Simulation summary

rhombohedral K2SrC2O6 (space group R-3m, no. 166) (at the lattice parameters of K2CaC2O6) was studied in HSE06, where its computed electronic band gap equals 5.99 eV.